crystal, case, method, remark, energy along the normal that the reflected Cl lacks to escape [eV], lateral kinetic energy of the reflected Cl (as it comes clear) [eV]
bare Cu(111), "one impact of a neutral 25 eV Cl atom, incident along the normal, aimed at a point 0.1 Å from the highest Cu atom, on a line that passes 0.10 Å from Cu at the top and 1.36 Å from Cu 2.1 Å below the top, slab at 0 K", r2SCAN molecular dynamics, "not checked against measurements; one trajectory, not a mean", 0.55, 0.82